We ran TM on AuCu3Zn4 in No. 123 and found that its density of states within about 0.2 eV of the Fermi level is 0.255 states/eV per atom.
When SbO2At in No. 63 is calculated with HLE17, the density of states within about 0.2 eV of the Fermi level is 0.595 states/eV per atom.
We ran HSE06 on AuPd2Sn in No. 156 (cell parameters taken from AuAg2Sn) and found that its density of states within about 0.2 eV of the Fermi level is 0.405 states/eV per atom and its mean Fermi velocity is 6.092 10⁵ m/s.
We ran HISS on Cs2KCdF6 in No. 12 and found that its density of states within about 0.2 eV of the Fermi level is 0.534 states/eV per atom.
When ZrZn3 in Pm-3m is calculated with r²SCAN-L, the density of states within about 0.2 eV of the Fermi level is 0.653 states/eV per atom and the mean Fermi velocity is 4.349 10⁵ m/s.
We ran r²SCAN+D3(BJ)-ATM on Pt2CuLi in No. 225 and found that its density of states within about 0.2 eV of the Fermi level is 0.646 states/eV per atom and its mean Fermi velocity is 4.179 10⁵ m/s.
When Zr6IrPd in I4/mmm (on the lattice of Ti6IrPd) is calculated with PBEsol, the density of states within about 0.2 eV of the Fermi level is 0.703 states/eV per atom.
When infinite-layer SrCuO2 in No. 123 (+0.8% biaxial strain parallel to (001)) is calculated with HSE06, the density of states within about 0.2 eV of the Fermi level is 0.143 states/eV per atom, the energy relative to the unstrained cell is 1.872 meV/atom and the mean in-plane stress, positive in tension is 2.801 GPa.
We ran PBEsol on Cd3Pt4In in No. 139 and found that its density of states within about 0.2 eV of the Fermi level is 0.260 states/eV per atom.
We ran r2SCAN on CaAg2La in No. 225 (cell parameters taken from CaMg2La) and found that its density of states within about 0.2 eV of the Fermi level is 0.925 states/eV per atom, its mean Fermi velocity is 3.993 10⁵ m/s, its Drude plasma energy (mean over directions) is 4.055 eV and its resistivity times mean free path, ρλ (mean over directions) is 14.14 10⁻¹⁶ Ω m².
When Al7Sb in No. 187 is calculated with r2SCAN, the density of states within about 0.2 eV of the Fermi level is 0.460 states/eV per atom.
We ran PBEsol on SnSiC in No. 8 (cell parameters taken from GeSiC) and found that its density of states within about 0.2 eV of the Fermi level is 0.240 states/eV per atom.
We ran LDA on Fe2CuAl3 in P4/mmm (-1.5% uniaxial strain along [110]) and found that its density of states within about 0.2 eV of the Fermi level is 0.870 states/eV per atom, its spin polarisation near the Fermi level is -15.11 % and its largest spin moment on one atom is 0.144 μB.
When V3Ru in No. 63 (cell parameters taken from Ti3Ru) is calculated with r²SCAN+rVV10, the density of states within about 0.2 eV of the Fermi level is 0.696 states/eV per atom.
When CaRh2O6 in No. 162 is calculated with HSE06, the density of states within about 0.2 eV of the Fermi level is 0.335 states/eV per atom, the spin polarisation near the Fermi level is -100 % and the largest spin moment on one atom is 0.865 μB.
When beta-tin (uniaxial strain ∥ [110]: -1.5%) is calculated with PBEsol, the density of states within about 0.2 eV of the Fermi level is 0.464 states/eV per atom, the mean Fermi velocity is 12.86 10⁵ m/s, the Drude plasma energy (mean over directions) is 9.085 eV, the resistivity times mean free path, ρλ (mean over directions) is 8.363 10⁻¹⁶ Ω m², the energy relative to the unstrained cell is 1.059 meV/atom and the uniaxial stress, positive in tension is -0.984 GPa.
When NiAs-type AlAs in P63/mmc (+1% uniaxial strain along [0001]) is calculated with LDA, the density of states within about 0.2 eV of the Fermi level is 0.215 states/eV per atom, the mean Fermi velocity is 6.457 10⁵ m/s, the energy relative to the unstrained cell is 0.673 meV/atom and the uniaxial stress, positive in tension is 1.128 GPa.
When Ta2NbSi in Ama2 is calculated with MS-PBEl, the density of states within about 0.2 eV of the Fermi level is 1.063 states/eV per atom.
When BaAl2GaSi in No. 107 is calculated with r2SCAN, the density of states within about 0.2 eV of the Fermi level is 0.480 states/eV per atom.
When Ta4CuAu2 in No. 65 (cell parameters taken from Ta4CuNi2) is calculated with HSE06, the density of states within about 0.2 eV of the Fermi level is 0.452 states/eV per atom.
We ran WC on Sr6AlFeO2 in No. 225 and found that its density of states within about 0.2 eV of the Fermi level is 1.095 states/eV per atom, its spin polarisation near the Fermi level is -59.09 % and its largest spin moment on one atom is 2.760 μB.
When Mo2GaC in P-6m2 is calculated with LDA, the density of states within about 0.2 eV of the Fermi level is 0.572 states/eV per atom and the mean Fermi velocity is 3.722 10⁵ m/s.
We ran HSE06 on PdNi3Si4 in No. 38 (-1% biaxial strain parallel to (100)) and found that its density of states within about 0.2 eV of the Fermi level is 0.203 states/eV per atom.
We ran PBEsol on AgCuGa in No. 187 and found that its density of states within about 0.2 eV of the Fermi level is 0.271 states/eV per atom, its mean Fermi velocity is 9.534 10⁵ m/s, its shear modulus (Hill average) is 38.45 GPa, its Young's modulus (Hill average) is 104.1 GPa, its elastic constant C11 is 199.8 GPa and its elastic constant C12 is 105.9 GPa.